DFT results

Calculations on neutral copper at an interstitial site (Cu_i) in wurtzite GaN (P6_3mc, hexagonal) (36-atom supercell, Ga-rich conditions) with PBEsol (remark: doubtful: it includes the strain energy of another functional's geometry) yield an E_form of 5.3 eV. Calculations on the (10-10) surface of NiAs-type CrSb (3.5 Å thick) with LDA (remark: doubtful: a reported test of magnetic order or of stability may not show what is said of it) yield a spin polarization P close to the Fermi level of 17.29 %. Calculations on the (11-20) surface of trigonal ordered In0.5Al0.5N (P3m1, trigonal) (5.0 Å thick) with HSE06@PBE yield a theoretical band gap of 1.8 eV. As measured, In0.5Al0.5N (alloy, wurtzite, P63mc) has an optical gap of 2.56 eV (film, sputtered on sapphire, degenerate n-type 10^20-10^21 cm-3, Burstein-Moss shifted). With PBE, we obtain for antiperovskite GaMn3C an a of 3.816 angstrom, a mass density of 7.369 g/cm^3, a nearest-neighbor distance averaged over all atoms of 2.066 angstrom and a mean bond length at the Ga site for 12-fold coordination of 2.698 angstrom. When GaMn3C (Pm-3m) is measured, a = 3.884 Å (cubic antiperovskite). With PBE, we obtain for the (11-20) surface of rhombohedral SiC (R-3m, rhombohedral) (6.2 Å thick) a theoretical band gap of 0.0 eV. In the lab, bulk SiC (hexagonal, P63mc) shows a band gap of 2.86 eV (single crystal, 300 K, indirect, optical absorption). With PBE+D3(BJ), we obtain for a two-dimensional (2D) nanosheet of monoclinic SnSSe (Cm, monoclinic) (layer number N = 1) a cleaving energy of 0.3 J m⁻². Calculations on the (100) surface of tetragonal AlNaGe (P4/nmm, tetragonal) (10.4 Å thick) with PBEsol yield a γ_surf of 0.6 J m⁻². With LDA, we obtain for a sheet of HfPtS2Se2 (Pm) (1 layer) a hole effective mass (harmonic mean over directions) of 0.283 m_e. With PBE+D3(BJ), we obtain for monoclinic ZnPS3 (C2/m, monoclinic) a mean atomic volume of 19 Å3/atom. Calculations on tetragonal GaIn2P3 (I-4m2, tetragonal) with GLLB-SC yield a theoretical band gap of 1.7 eV. With r2SCAN+D3(BJ), we obtain for a two-dimensional (2D) nanosheet of monoclinic ordered W0.5Mo0.5S2 (Cm, monoclinic) (2L) (remark: doubtful) an EA of 4.2 eV. Calculations on hexagonal NbTa2N3 (P-62c, hexagonal) with LDA yield an electronic density of states near the Fermi level (within about 0.4 eV) of 0.114 states/eV per atom.